Simulation summary

- 4H-silicon carbide, fluorine-beryllium pair (Fᵢ–Be(Si)), lowest-energy structure taken separately for each charge: HSE (remark: it may have changed its form; not checked against measurements) change in formation energy at +1% strain under uniaxial stress along [100] in the most favourable orientation (charge -1, Fermi level at the valence band top) -61 meV